Formula  Symmetry  Case  Theory  Remark  Result
rhombohedral PdAu2Zn2  R-3m  -  r2SCAN  -  DOS within ~0.2 eV of EF 0.211 states/eV per atom
In2GaN2As  P3m1  +3% shear strain between [1-100] and [11-20]  SCAN  -  DOS within ~0.2 eV of EF 0.077 states/eV per atom
Ir5Al4Ge  P4/mmm  +2% uniaxial strain along [110], other dimensions held  HSE06  doubtful  DOS within ~0.2 eV of EF 0.199 states/eV per atom
SbTe5  P2/m  +3% biaxial strain in the (001) plane  HSEsol  doubtful: the k-mesh, or the interpolation on it, may be too coarse  DOS within ~0.2 eV of EF 0.321 states/eV per atom
rhombohedral HfZrGe2  R-3m  on the lattice of HfTiGe2  HSE06  -  DOS within ~0.2 eV of EF 0.181 states/eV per atom; average Fermi velocity 5.975 10⁵ m/s
cubic MgCu2In  Fm-3m  -  PBEsol  -  DOS within ~0.2 eV of EF 0.212 states/eV per atom; average Fermi velocity 12.66 10⁵ m/s; modulus of rigidity (Hill average) 38.91 GPa; VRH Young's modulus 102.6 GPa; single-crystal elastic constant C11 113.2 GPa; single-crystal elastic constant C12 84.85 GPa
hexagonal W2GaC  P63/mmc  at 4.5 GPa  r2SCAN  -  DOS within ~0.2 eV of EF 0.488 states/eV per atom
hexagonal TiAgAl2  P-6m2  -  HSE06  -  DOS within ~0.2 eV of EF 0.367 states/eV per atom; average Fermi velocity 4.762 10⁵ m/s
Ti5Mo  Cmmm  -  rVV10  -  DOS within ~0.2 eV of EF 1.441 states/eV per atom
CsCl-type NiMn  -  -  PBEsol  -  DOS within ~0.2 eV of EF 0.790 states/eV per atom; average Fermi velocity 3.231 10⁵ m/s; spin polarisation near the Fermi level -64.66 %; maximum atom-resolved spin moment 3.422 μ_B
tetragonal Ti2CuPd5  I4/mmm  -3.6% biaxial strain in the (001) plane, other dimensions held  HSEsol  -  DOS within ~0.2 eV of EF 0.271 states/eV per atom; spin polarisation near the Fermi level 80.38 %; maximum atom-resolved spin moment 0.554 μ_B; E(ε) − E(0) 52.07 meV atom⁻¹; average in-plane stress (σxx + σyy)/2 (tensile > 0) -18.25 GPa
tetragonal NiPdZn2As2  P-4m2  -1.5% uniaxial strain along [100]  BEEF-vdW  -  DOS within ~0.2 eV of EF 0.368 states/eV per atom; E(ε) − E(0) 0.461 meV atom⁻¹; uniaxial stress (+ tensile, − compressive) -0.766 GPa
tetragonal HfCo3Zn2  P4/mmm  on the lattice of VCo3Zn2  LDA  -  DOS within ~0.2 eV of EF 0.487 states/eV per atom
hexagonal YRu  P63/mmc  -  r2SCAN+D3(BJ)  -  DOS within ~0.2 eV of EF 0.394 states/eV per atom; average Fermi velocity 6.919 10⁵ m/s
NbMo  Cmmm  -  WC  -  DOS within ~0.2 eV of EF 0.630 states/eV per atom; average Fermi velocity 7.507 10⁵ m/s
tetragonal Cu8Ga  I4/mmm  on the lattice of Pd8Ga  HSE06  doubtful  DOS within ~0.2 eV of EF 0.279 states/eV per atom